DFT results

Q: What does r2SCAN+rVV10 give for elpasolite Cs2NaDyCl6?
A: The electron density-of-states effective mass is 3.5 m0, the NC (300 K) is 1.6e+20 cm⁻³, the energy separation between the two lowest conduction bands is 0.00 eV, the effective mass of a hole (m*h) is 2.4 m0, the hole density-of-states effective mass is 8.9 m0 and the effective density of states in the valence band at 300 K is 6.6e+20 cm⁻³.

Q: What does r2SCAN shifted to the HSE06 gap give for 12R-Ba4ZrRu3O12?
A: The n∞ is 2.87, the electronic contribution to the dielectric constant is 8.26, the refractive index at a wavelength of 589 nm is 2.07, the long-wavelength refractive-index anisotropy is 1.174, the 589 nm birefringence is 0.293 and the energy at which direct absorption first reaches 1 per micrometre is 1.40 eV.

Task: estimate the r2SCAN shifted to the HSE06 gap result for orthorhombic Ba3WO5Cl2 (space group Cmcm, no. 63).
Answer: na(589 nm) 1.88, refractive index at 589 nm for light polarized along b 1.85 and real part of the refractive index for E ∥ c at 589 nm 1.89

Q: What does r²SCAN give for orthorhombic RbPuSbO6 (space group Imma, no. 74)?
A: The distance to the convex hull is 64 meV atom⁻¹, the cohesive energy Ec is 4.75 eV atom⁻¹, the density ρ is 6.04 g/cm³ and the ΔEf with SOC is -2.179 eV atom⁻¹.

Task: estimate the r²SCAN result for ScGa2Al3 (space group C2/c).
Answer: 3d orbital population per Sc atom (occupied states) 2.1, scandium 3d band centre (filled states only, Fermi level at zero) -2.03 eV, 4s orbital population per Ga atom (occupied states) 1.1, gallium 4s band centre (filled states only, Fermi level at zero) -6.54 eV, 4p orbital population per Ga atom (occupied states) 2.2 and gallium 4p band centre (filled states only, Fermi level at zero) -3.82 eV

Q: What does r²SCAN give for orthorhombic ThCoGe (space group Cmcm, no. 63)?
A: The net spin moment is 0.26 μB/atom.

Q: What does r2SCAN+U give for TlCr3O8 (space group P-3)?
A: The effective density of states in the valence band at 300 K is 3.5e+20 cm⁻³, the spacing between the uppermost valence band and the next one of like spin is 0.03 eV and the absolute energy difference between the majority- and minority-spin VBMs is 0.82 eV.

Task: estimate the r²SCAN result for monoclinic La8MgHf4O20 (space group Pm, no. 6).
Answer: electron density-of-states effective mass 6.2 m0, NC (300 K) 3.8e+20 cm⁻³, energy separation between the two lowest conduction bands 0.10 eV, effective mass of a hole (m*h) 4.2 m0, hole density-of-states effective mass 5.2 m0 and effective density of states in the valence band at 300 K 3e+20 cm⁻³

Task: estimate the r2SCAN+rVV10 result for Na3Ac2NpTe6 (space group C2/m).
Answer: effective electron mass at 27° to the [101] direction 0.43 m0, me* along b 0.49 m0 and effective electron mass at 14° to the [10−1] direction 0.56 m0

Q: What does r²SCAN give for orthorhombic LaVS3 (space group Pnma, no. 62)?
A: The 5d orbital population per La atom (occupied states) is 1.8, the 4f orbital population per La atom (occupied states) is 0.2, the band center ε_4f − E_VBM of occupied La states is -2.24 eV, the 3d orbital population per V atom (occupied states) is 3.7, the band center ε_3d − E_VBM of occupied V states is -2.09 eV and the 3p orbital population per S atom (occupied states) is 4.7.

Q: What does r²SCAN give for rhombohedral Pt2CuGa3 (space group R-3c, no. 167)?
A: The optical reflectivity R at 450 nm is 48 %, the optical reflectivity R at 550 nm is 60 %, the optical reflectivity R at 633 nm is 66 % and the optical reflectivity R at 650 nm is 66 %.

Q: What does HSE06 give for rhombohedral Cu2RuCl6 (space group R-3, no. 148)?
A: The calculated lowest direct bandgap is 0.76 eV.